Formula; Space group; Functional; Remark; Result
MgVO2; I41/amd; r2SCANh; -; volume 9.6 Å³/atom
SrZr2VN5; P21/m; r2SCAN meta-GGA; the magnetic order is undecided; net moment 0.00 μB/atom